## the reaction Ti(NH)Cl* → TiNCl* + H* on N/Ti-terminated TiN(100)
rev-vdW-DF2 results
remark: the barrier may be too low, as DFT didn't follow the whole path
breaking N-H bond distance at the TS: 1.45 angstrom
ν_imag of the transition state (magnitude, slab frozen): 1208 cm^-1
net Bader charge of the adsorbate at the transition state: -0.58 e
ZPE correction to the forward barrier: -0.11 eV

## the reaction CNH2* → CNH* + H* on Ru(10-15)
rev-vdW-DF2 results
breaking N-H bond distance at the TS: 1.42 angstrom
ν_imag of the transition state (magnitude, slab frozen): 1235 cm^-1
net Bader charge of the adsorbate at the transition state: -0.64 e
ZPE correction to the forward barrier: -0.18 eV

## reaction Mo((CH3)3CN)(NH)* → Mo((CH3)3CN)N* + H* on Mo/N-terminated β-Mo2N(001)
rev-vdW-DF2 results
breaking N-H bond distance at the TS: 1.52 angstrom
ν_imag of the transition state (magnitude, slab frozen): 1322 cm^-1
net Bader charge of the adsorbate at the transition state: -1.03 e
ZPE correction to the forward barrier: -0.16 eV

## the reaction NH3* + Br* → NH2* + HBr* on Mo(110) precovered with 3.6 Br per nm², 1.12 nm² cell
rev-vdW-DF2 results
breaking N-H bond distance at the TS: 2.31 angstrom
transition-state H–Br distance for the bond being formed: 1.49 angstrom
ν_imag of the transition state (magnitude, slab frozen): 73 cm^-1
net Bader charge of the adsorbate at the transition state: -0.54 e
ZPE correction to the forward barrier: -0.17 eV

## reaction Ta(N(CH3)2)(NH2)* → Ta(N(CH3)2)(NH)* + H* on N-terminated ε-TaN(10-11)
rev-vdW-DF2 results
breaking N-H bond distance at the TS: 1.42 angstrom
ν_imag of the transition state (magnitude, slab frozen): 1318 cm^-1
net Bader charge of the adsorbate at the transition state: 0.16 e
ZPE correction to the forward barrier: -0.19 eV

## reaction Hf(N(CH3)2)(NH3)* → Hf(N(CH3)2)(NH2)* + H* on Hf/N-terminated HfN(100)
rev-vdW-DF2 results
remark: the program warned about an electronic state; the barrier may be too low, as DFT didn't follow the whole path
breaking N-H bond distance at the TS: 1.29 angstrom
ν_imag of the transition state (magnitude, slab frozen): 1206 cm^-1
net Bader charge of the adsorbate at the transition state: -0.14 e
ZPE correction to the forward barrier: -0.16 eV

## CH2NH(a) → CH2N(a) + H(a) on the Ir(111) facet
rev-vdW-DF2 results
breaking N-H bond distance at the TS: 1.35 angstrom
ν_imag of the transition state (magnitude, slab frozen): 1175 cm^-1
net Bader charge of the adsorbate at the transition state: -0.33 e
ZPE correction to the forward barrier: -0.18 eV

## oxygen-assisted abstraction NH2* + O* → NH* + OH* on Ni-terminated δ-Ni2Si(100) (axes b < a < c)
rev-vdW-DF2 results
breaking N-H bond distance at the TS: 3.81 angstrom
transition-state H–O distance for the bond being formed: 0.97 angstrom
ν_imag of the transition state (magnitude, slab frozen): 466 cm^-1
net Bader charge of the adsorbate at the transition state: -1.90 e
ZPE correction to the forward barrier: -0.10 eV